DFT results

Within optB88-vdW//rev-vdW-DF2, Ru(CH2CHCHCH2)(CO)2* → Ru(CO)2* + CH2CHCHCH2* on Ru(0001) (remark: this method puts whole depositions too far uphill) is found to have a ΔEr (each adsorbed species calculated separately) of -0.17 eV.